Computed values

[r²SCAN] rhombohedral PbSnBi2 (R-3m, rhombohedral): volumetric mass density = 9.47 g/cm^3, E_hull (compound itself excluded from the hull) = 78 meV per atom, crystal binding energy relative to isolated atoms = 2.58 eV atom⁻¹, DOS(E_F) = 0.54 per eV per atom
[r²SCAN] orthorhombic YZrNi2H6 (Amm2, orthorhombic): volumetric mass density = 5.93 g/cm^3, E_hull (compound itself excluded from the hull) = 24 meV per atom, crystal binding energy relative to isolated atoms = 3.83 eV atom⁻¹, DOS(E_F) = 0.32 per eV per atom
[r²SCAN] hexagonal Si5N7 (P-6, hexagonal): volumetric mass density = 3.24 g/cm^3, crystal binding energy relative to isolated atoms = 5.94 eV atom⁻¹
[PBE] ThPdAg (I4/mmm): volumetric mass density = 11.10 g/cm^3, E_hull (compound itself excluded from the hull) = 64 meV per atom, crystal binding energy relative to isolated atoms = 4.65 eV atom⁻¹, DOS(E_F) = 0.84 per eV per atom
[r2SCAN+U] rhombohedral Li2TlFeF6 (R-3, rhombohedral): volumetric mass density = 4.81 g/cm^3, E_hull (compound itself excluded from the hull) = 51 meV per atom
[r²SCAN] cubic KLaO2 (Fd-3m, cubic): volumetric mass density = 4.74 g/cm^3, E_hull (compound itself excluded from the hull) = 9 meV per atom, crystal binding energy relative to isolated atoms = 5.47 eV atom⁻¹ [experiment: KLaO2 (α-NaFeO2 type, R-3m): density 4.72 g/cm³ (X-ray density)]
[r2SCAN+D4] Lu2CCl2 (R-3m): volumetric mass density = 7.07 g/cm^3, E_hull (compound itself excluded from the hull) = -51 meV per atom
[r2SCAN+rVV10] monoclinic NbO2Cl (P21/m, monoclinic): volumetric mass density = 4.19 g/cm^3, E_hull (compound itself excluded from the hull) = 11 meV per atom, crystal binding energy relative to isolated atoms = 5.97 eV atom⁻¹
[PBE] cubic ScTiRe2 (Fm-3m, cubic): volumetric mass density = 12.02 g/cm^3, E_hull (compound itself excluded from the hull) = 256 meV per atom, crystal binding energy relative to isolated atoms = 6.33 eV atom⁻¹, DOS(E_F) = 1.05 per eV per atom
[r2SCAN+rVV10] monoclinic NaAuTe2 (P21/c, monoclinic): volumetric mass density = 6.60 g/cm^3, E_hull (compound itself excluded from the hull) = 121 meV per atom, crystal binding energy relative to isolated atoms = 2.84 eV atom⁻¹
[r²SCAN] hexagonal Hf2V3Os (P63/mmc, hexagonal): volumetric mass density = 11.98 g/cm^3, E_hull (compound itself excluded from the hull) = 15 meV per atom, crystal binding energy relative to isolated atoms = 6.18 eV atom⁻¹, DOS(E_F) = 0.60 per eV per atom
[r²SCAN] orthorhombic LiB6 (Cmmm, orthorhombic): volumetric mass density = 2.30 g/cm^3, E_hull (compound itself excluded from the hull) = -15 meV per atom, crystal binding energy relative to isolated atoms = 5.71 eV atom⁻¹
[r²SCAN] monoclinic ordered Na2W0.5Mo1.5O7 (P21, monoclinic): volumetric mass density = 4.82 g/cm^3, E_hull (compound itself excluded from the hull) = 35 meV per atom, crystal binding energy relative to isolated atoms = 5.34 eV atom⁻¹
[r2SCAN+rVV10] tetragonal BaHg2Tl6 (P4/mmm, tetragonal): volumetric mass density = 10.88 g/cm^3, E_hull (compound itself excluded from the hull) = 54 meV per atom, crystal binding energy relative to isolated atoms = 2.15 eV atom⁻¹, DOS(E_F) = 0.65 per eV per atom
[PBE] cubic LiPdH3 (Pm-3m, cubic): volumetric mass density = 4.49 g/cm^3, E_hull (compound itself excluded from the hull) = -33 meV per atom, crystal binding energy relative to isolated atoms = 2.70 eV atom⁻¹, DOS(E_F) = 0.11 per eV per atom
[r²SCAN] orthorhombic SrAl2Se4 (Cccm, orthorhombic): volumetric mass density = 4.00 g/cm^3, E_hull (compound itself excluded from the hull) = -80 meV per atom, crystal binding energy relative to isolated atoms = 4.20 eV atom⁻¹